DFT results

Within r2SCAN, TlAg5F6 (C2/m) is found to have an average volume per atom of 15.3 Å^3/atom. Within r²SCAN+U+rVV10, RbCaFe2I8 (P1) is found to have an average volume per atom of 41.0 Å^3/atom. Within r²SCAN+U, Li2CeNpF8 (I-4) is found to have an average volume per atom of 13.4 Å^3/atom. Within r2SCAN, HfAuAl (P-62m) is found to have an average volume per atom of 18.2 Å^3/atom.